Computed values

GAM run on Ti2MoAl5 [P4/mmm] finished: electronic DOS in a window of about ±0.4 eV centered on the Fermi energy = 0.743 states/eV per atom
DFT-r2SCAN run on La3RhAl3Ge2 [P31m], neutral Al antisite on the Ge site, 27-atom supercell finished: electronic DOS in a window of about ±0.4 eV centered on the Fermi energy = 0.412 states/eV per atom
r2SCAN+rVV10 run on Y2AgSn [P4/mmm], Cu at the Ag position, site fraction 1/8 finished: electronic DOS in a window of about ±0.4 eV centered on the Fermi energy = 0.603 states/eV per atom, spin polarisation in the vicinity of the Fermi level = 21.28 %, total spin magnetic moment of the cell = 3.877 μB, highest spin magnetic moment among all atomic sites = 0.167 μB
EV93 run on NbW6Mo [P4/mmm], neutral Mo antisite on the W site (site 3 of 3), 32-atom supercell finished: electronic DOS in a window of about ±0.4 eV centered on the Fermi energy = 0.421 states/eV per atom